Computed values

r²SCAN+rVV10 gives the lithium cobalt iridium silicide LiCoIrSi (P3m1, trigonal) (3 + 3 superlattice) a density of states within about 0.4 eV of the Fermi level of 0.400 states/eV per atom. EAM (force field) predicts that FePt4Pd3 (I4/mmm) has a volume of 14 Å³ per atom. PET-MAD-S 1.6 (machine-learned potential) predicts that InAl<sub>2</sub>NAs<sub>2</sub> (P3m1, trigonal) has a shear modulus (Hill average) of 41.81 GPa, a Young's modulus (Hill average) of 107.2 GPa, an elastic constant C11 of 146.9 GPa, an elastic constant C12 of 50.07 GPa, an elastic constant C13 of 43.71 GPa and an elastic constant C33 of 168.9 GPa. HSE06 predicts that LaAuO3 (Ama2) has a median energy of the optical transitions of 8.171 eV. HSE06 predicts that the lanthanum gold oxide LaAuO<sub>2</sub> (P2/c, monoclinic) has a theoretical band gap of 2.1 eV. HSE06 gives the Ca-La-Ga compound CaLaGa<sub>4</sub> (F-43m, cubic) a density of states within about 0.4 eV of the Fermi level of 0.461 states/eV per atom. HSE06 predicts that the Ni-Pd-Au compound Ni<sub>2</sub>Pd<sub>2</sub>Au (Pmmm, orthorhombic) (1 + 1 superlattice) has a theoretical band gap of 0.0 eV. MACE-MPA-0 (machine-learned potential) gives the Cd-Ti-Al compound CdTiAl<sub>2</sub> (P4/mmm, tetragonal) an elastic constant C44 of 74.79 GPa, a highest zone-centre vibration of the computed cell of 287.6 cm⁻¹, a Poisson's ratio (Hill average) of 0.245, a longitudinal speed of sound in a polycrystal of 5.937 km/s, a transverse speed of sound in a polycrystal of 3.451 km/s and an elastic Debye temperature of 445.2 K.